Computed values

Crystal & Symmetry & Case & experimental value & Functional & Remark & Result \\
\hline
WRh3 & P63/mmc & (0001) surface, 10.8 Å film & - & r²SCAN & doubtful: it includes the strain energy of another functional's geometry & specific surface energy 2.51 J/m² \\
beta-GaSe & - & atomically thin sheet, 1 ML & GaSe (phase not stated): ionisation energy = 5.4 eV & r²SCAN & - & ionization energy 6.15 eV \\
ZrTaC$_{2}$ & P4/mmm & neutral carbon monovacancy (V$_\text{C}$) (next to 4 Ta and 2 Zr), in-plane strain: -1.6% biaxial, plane: (001), cell size: 32 atoms, μ$_{i}$ = μ$_{i}$(pure element) & - & GGA-PBE & - & defect formation enthalpy ΔH$_{f}$ 0.65 eV \\
Ga$_{3}$SbS$_{4}$ & I4/mmm & tin at the antimony position (Sn$_\text{Sb}$), 1 of 4 replaced & - & AM05 & doubtful: it includes the strain energy of another functional's geometry & substitution energy E$_{sub}$ -0.55 eV \\
BeCd$_{2}$Te$_{3}$ & Imm2 & - & - & GGA-PBEsol & - & ω$_{max}$(Γ) of the simulation cell 454.1 cm^-1 \\
Ga7AlP3As5 & Pm & - & - & GGA-PBEsol & - & average distance from P to its 4 nearest neighbors 2.375 Å \\
ZrSSe & Imma & - & - & GGA-PBE & - & calculated electronic gap between occupied and empty levels 0.059 eV \\
tetragonal SiS$_{2}$ & I$\bar{4}$2d & (110) surface, 11.4 Å thick film & - & TPSS & - & ionization energy 6.86 eV \\
InVC$_{2}$ & P6$_{3}$mc & - & - & PET-OMat-S (machine-learned potential) & - & lowest optical-branch frequency at the BZ center (negative for an imaginary mode) 52.14 cm^-1 \\
Ge3Si5 & Cm & neutral Si vacancy (site 5 of 5), 32-atom cell & - & DFT-LDA & - & average outward displacement of the defect's nearest neighbors -0.113 Å; maximum atomic displacement in the host lattice 0.389 Å \\
Y2Sc3N5 & Immm & - & - & GGA-PBEsol & without LO-TO splitting & highest optical phonon frequency at Γ 613 cm^-1 \\
FeB-type ZrSi & - & (010) surface, 3.8 Å thick film & - & GGA-PBE & - & specific surface energy 1.87 J/m² \\
LuScPCl & R3m & (11$\bar{2}$0) surface, 7.6 Å thick film & - & GGA-PBEsol & - & average distance from each atom to its closest neighbor 2.581 Å; distance between the top and bottom atomic planes of the slab 6.005 Å; shortest interatomic contact 2.507 Å \\
Al$_{2}$GeSiO$_{7}$ & Cm & (010) surface, 3.9 Å thick film & - & GGA-PBE & - & calculated minimum vertical band gap 1.088 eV \\
Nb3WSi8 & Immm & - & - & GGA-PBE & - & near-Fermi-level density of states (DOS, window half-width ≈ 0.4 eV) 0.285 states/eV per atom \\
B1 HfN & - & (110) surface, 4.8 Å thick film & HfN (Fm-3m): work function = 3.7 eV & GGA-PBEsol & - & work function Φ 3.72 eV \\